crystal	symmetry	theory	equilibrium volume V$_0$ from ML force field relaxation only (no DFT relaxation) [Å^3/atom]	formation energy from a machine-learning potential on its own relaxed structure without DFT relaxation [eV atom⁻¹]	ML-potential decomposition energy (negative if stable, structure relaxed by the potential and not by DFT) [meV atom⁻¹]
Ca$_3$Ba$_3$Cs	R3, rhombohedral	a learned potential, on a structure that the potential relaxed and DFT didn't	55.61	0.115	115
Co$_2$Ge$_3$Te$_3$	R-3, rhombohedral	a learned potential, on a structure that the potential relaxed and DFT didn't	20.44	-0.219	24
Ta$_3$Ti$_2$Ca$_4$N$_9$	P-3m1, trigonal	a learned potential, on a structure that the potential relaxed and DFT didn't	11.52	-1.396	31
Ti$_2$KSbO$_6$	P-3, trigonal	a learned potential, on a structure that the potential relaxed and DFT didn't	14.60	-2.643	46
Be$_5$Ni$_3$Co	I4mm, tetragonal	a learned potential, on a structure that the potential relaxed and DFT didn't	8.61	-0.385	24
ordered Mg$_{0.5}$Zn$_{0.5}$Se$_2$	R-3, rhombohedral	a learned potential, on a structure that the potential relaxed and DFT didn't	21.15	-0.783	48
GaLiCsF$_5$	C2/c, monoclinic	a learned potential, on a structure that the potential relaxed and DFT didn't	14.72	-3.083	21
In$_3$Zr$_2$Y$_3$	P6$_3$/mcm, hexagonal	a learned potential, on a structure that the potential relaxed and DFT didn't	25.73	-0.441	39
Mg$_2$Sr$_2$Ba$_2$B$_3$C$_9$O$_{15}$N$_9$	R3, rhombohedral	a learned potential, on a structure that the potential relaxed and DFT didn't	10.77	-1.737	69
Zr$_3$HfCsN$_2$Te$_4$	Pm, monoclinic	a learned potential, on a structure that the potential relaxed and DFT didn't	24.83	-1.230	196